DFT results

* hafnium tin titanium oxide (HfSnTi2O8) in P2, No. 3: DFT (PBEsol) elastic Debye temperature 422.7 K